{"compound": "Ag2CuSn", "space_group": "Pmn21, no. 31", "system": "(100) surface plane, 6.9 Å film", "method": "LDA", "work function [eV]": 4.9}
{"compound": "MoGeSi", "space_group": "I4mm, no. 107", "system": "(100) surface plane, 4.9 Å film", "method": "PBE", "work function [eV]": 4.8}
{"compound": "HfTiN", "space_group": "Pmn21, no. 31", "system": "(100) surface plane, 4.7 Å film", "method": "PBE", "work function [eV]": 3.5}
{"compound": "NbSiC2", "space_group": "P3m1, no. 156", "system": "(11-20) surface plane, 9.7 Å film", "method": "PBEsol", "work function [eV]": 3.9}
{"compound": "C40 WSi2", "system": "(0001) surface plane, 6.6 Å film", "method": "PBE", "work function [eV]": 4.3, "expt.": "WSi2 (I4/mmm): work function 4.7 eV (300 K)"}
{"compound": "CaZn2Si2", "space_group": "Imm2, no. 44", "system": "(100) surface plane, 8.2 Å film", "method": "PBE", "work function [eV]": 3.9}
{"compound": "Co2Al3", "space_group": "C2/m, no. 12", "system": "(100) surface plane, 11.1 Å film", "method": "PBEsol", "work function [eV]": 4.1}
{"compound": "GaTe", "system": "neutral Ga vacancy in a sheet, under +2.4% of biaxial strain in its plane, 36-atom cell", "method": "PBE", "remark": "doubtful", "work function [eV]": 5.3}
{"compound": "GeSb2Te4", "space_group": "R3m, no. 160", "system": "2D sheet, 2 layers", "method": "LAK", "remark": "doubtful", "work function [eV]": 4.0}
{"compound": "Ta2Ga3", "space_group": "P4/m, no. 83", "system": "(100) surface plane, 15.8 Å film", "method": "PBEsol", "work function [eV]": 4.1}
{"compound": "RuNi2Si6", "space_group": "Immm, no. 71", "system": "(110) surface plane, 9.5 Å film", "method": "PBE", "work function [eV]": 5.0}
{"compound": "WRuO4", "space_group": "Cmmm, no. 65", "system": "(010) surface plane, 13.7 Å film", "method": "PW91", "work function [eV]": 5.1}